Within DFT (r2SCAN), Cu₂K₃O₄ (space group Cmcm) (600 K) is found to have a cubic forces at classical thermal displacements percent of harmonic of 29, a four phonon percent of heat carrying phonons scattering of 19 and a tunnelling percent of conductivity of 28.
Holes in AuLuSi (space group P-6m2) was studied in HSE06 + SOC, where its highest power factor over relaxation time (300 K) equals 0.0052 ×10¹⁰ W/(m K² s), its highest power factor over relaxation time (600 K) equals 0.26 ×10¹⁰ W/(m K² s) and its highest power factor over relaxation time (900 K) equals 1.6 ×10¹⁰ W/(m K² s).